Q: What does ωB97M-V//ωB97X-D3(BJ) give for the gas-phase dissociation 2-C4F8⁻ → CF3CFCF⁻ + CF3 (parent molecule: (E)-octafluoro-2-butene) (remark: not checked against measurements; the ion is twisted about the double bond)?
A: The reaction energy for dissociation at 0 K is 2.52 eV.

Q: What does ωB97M-V//ωB97X-D3(BJ) give for the gas-phase dissociation SiF2(OiPr)⁻ → SiF(OiPr) + F⁻ (remark: not checked against measurements)?
A: The reaction energy for dissociation at 0 K is 3.16 eV.

Task: estimate the ωB97M-V//ωB97X-D3(BJ) result for the gas-phase dissociation Hdmamp⁺ → dmamp + H⁺ (parent molecule: 1-dimethylamino-2-methyl-2-propanol, dmamp: 1-dimethylamino-2-methyl-2-propoxyl radical) (remark: not checked against measurements).
Answer: reaction energy for dissociation at 0 K 10.47 eV

Task: estimate the ωB97M-V//ωB97X-D3(BJ) result for the gas-phase dissociation Mg(NEt2)(OH)⁺ → Mg(OH)⁺ + NEt2 (remark: not checked against measurements).
Answer: reaction energy for dissociation at 0 K 3.19 eV